{"compound": "monoclinic Sc8As3Se4", "space_group": "No. 12", "method": "DFT-r2SCAN", "D_calc [g/cm^3]": 4.71, "energy relative to competing phases [meV per atom]": 48, "cohesive energy E_c [eV atom⁻¹]": 5.01, "total DOS at the Fermi energy [per eV per atom]": 0.46}
{"compound": "Y2HfN2Se2", "space_group": "I41/acd", "method": "DFT-r2SCAN", "D_calc [g/cm^3]": 6.88, "energy relative to competing phases [meV per atom]": 49, "cohesive energy E_c [eV atom⁻¹]": 6.19}
{"compound": "triclinic Li3Cu(C6H4O3N)4·4H2O", "space_group": "No. 1", "method": "r²SCAN+D4", "D_calc [g/cm^3]": 1.75, "energy relative to competing phases [meV per atom]": 277}
{"compound": "trigonal KNaBaBi3ReO13", "space_group": "No. 147", "method": "vdW-DF-cx", "D_calc [g/cm^3]": 6.09, "energy relative to competing phases [meV per atom]": 33}